DFT results

With rev-vdW-DF2, we obtain for K2CdBr2F2 (I4/mmm) a mass per unit volume of 3.87 g/cm3 and a formation energy ΔEcp relative to the most competing phases of -15 meV/atom.
With r2SCAN, we obtain for Pt2NiAl (I4/mmm) a magnetic moment per atom of 0.00 μB/atom.
With r2SCAN, we obtain for the (213) surface plane of epsilon-hafnium dihydride (I4/mmm) a workfunction of 3.42 eV.
Calculations on Si–VO pair (threefold O site) in 4-nm-thick HfO2 on 3-nm-thick SiO2 with VASP (HSE06 single points, Freysoldt) yield a binding energy (BE) of 0.929 eV, a program/erase window of 4.76 V, a log10 retention time (s) of 5.40 and a log₁₀(t_erase/s) of -1.03.
Calculations on LiSrF3 (Pm-3m) with r2SCAN+rVV10 yield an E_form of -3.82 eV/atom.
With r2SCAN, we obtain for ScRh3C (Pm-3m) an average volume per atom of 13.5 Å^3/atom.
With our DFT code (r2SCAN), we obtain for Zn-doped AlSb (10^17.55 cm⁻³) grown at 400 °C with an anion share of 0.3 a log₁₀ of the hole density in cm⁻³ of 17.48, an acceptor binding energy of 0.0334 eV and a chemical potential excess over saturation of -0.492 eV.
With r2SCAN+rVV10, we obtain for cubic CsHgCl3 (Pm-3m) a mass per unit volume of 4.96 g/cm3, a formation energy ΔEcp relative to the most competing phases of 7 meV/atom, a cohesive energy Ec of 2.59 eV/atom and a density of states at the Fermi energy of 0.04 per eV per atom.
With rev-vdW-DF2, we obtain for 2H-lead iodide (P-3m1) a theoretical Eg^dir of 2.12 eV. Experiment gives it a band gap of 2.32 eV (298 K, direct).
With HSE06, we obtain for B4AsP3 (P3m1) a theoretical Eg^dir of 3.80 eV.
With r2SCAN, we obtain for SrPdH (Cmcm) a theoretical VBM–CBM gap of 0.00 eV.
Calculations on the (11-21) surface plane of AcRh3B2 (P6/mmm) with r2SCAN yield a γ_surf of 1.38 J/m^2.
With r2SCAN, we obtain for Ni6InSb (Fm-3m) (remark: metallic, and in good metals electrons carry most of the heat) a Debye sound velocity of 3.18 km/s, a maximum speed of sound in any direction of 5.75 km/s, a slowest speed of sound in any crystal direction of 2.35 km/s, an acoustic impedance Z (polycrystal) of 53.2 MRayl and a κ_min (Cahill, 300 K) of 1.01 W/(m·K).
Calculations on Au2ScGaO4 (P2/m) with HSE06 yield a theoretical VBM–CBM gap of 1.92 eV.
With r2SCAN, we obtain for MgNiSn (Pnma) an E_form of -0.28 eV/atom.
Calculations on beryllium-doped GaAs with a dopant concentration of 10^15.4 cm⁻³, annealed at 450 °C after growth at 625 °C, an anion share of 0.5 and a hydrogen partial pressure of 10^−1 bar with VASP (PBEsol with hybrid band edges) (remark: in holes, at the solubility limit) yield a log10 of the doping limit per cubic centimeter of 19.60.
With HSE06, we obtain for ZnMo2S7 (P-421m) a theoretical Eg^dir of 2.11 eV.
With r2SCAN+rVV10, we obtain for CoTaS4 (P21/m) an E_form of -0.86 eV/atom.
Calculations on Ge3SiO8 (C2/m) with r2SCAN yield an average volume per atom of 8.9 Å^3/atom.
With r2SCAN, we obtain for NiAs-type barium oxide (P63/mmc) an average volume per atom of 21.1 Å^3/atom.
With r2SCAN, we obtain for Zr2AsS2 (R-3m) a magnetic moment per atom of 0.00 μB/atom.
With r2SCAN, we obtain for PbTiO4 (P21212) a theoretical Eg^dir of 1.95 eV.
Calculations on RuAsSe (P21/c) with r2SCAN yield a magnetic moment per atom of 0.00 μB/atom.
With our DFT code (PBEsol), we obtain for SiO2: α-quartz with 1 C, 1 Na and 1 O added, in charge state +1, structure 17393e a total energy change from the initial state of -0.34 eV.
Calculations on Nd3ScTi4O14 (R-3m) with r2SCAN yield an E_form of -3.54 eV/atom.
Calculations on the 3C-SiC(111) C face with a mixed NC/As (2:1) termination with PBEsol (remark: counted from the hydrogen-terminated face) yield a surface stress increment of -6.13 N/m.
Calculations on sodium on the calcium site in Ca5S3Cl4 (C2/m) with r2SCAN, against HSE06's band edges yield a donor ionisation energy (EC − ED) of 4.51 eV, an acceptor ionization energy of the dopant of 1.25 eV and a trap depth of the deepest defect level, relative to the nearest band edge of 1.25 eV.
With r2SCAN, we obtain for InAsO4 (Pnma) an average volume per atom of 13.4 Å^3/atom.
Calculations on half-Heusler TiNiSb with r2SCAN yield a mass per unit volume of 7.34 g/cm3, a formation energy ΔEcp relative to the most competing phases of 52 meV/atom, a cohesive energy Ec of 4.52 eV/atom and a density of states at the Fermi energy of 0.74 per eV per atom.
With r2SCAN+rVV10, we obtain for the (103) surface of Th2AuSi3 (Imm2) a γ_surf of 1.39 J/m^2.
Calculations on Cs2Mg2Mo3O12 (P213) with r2SCAN+rVV10 yield a magnetic moment per atom of 0.00 μB/atom.
Calculations on KCu2Se2 (I4/mmm) with PBE yield an E_form of -0.53 eV/atom.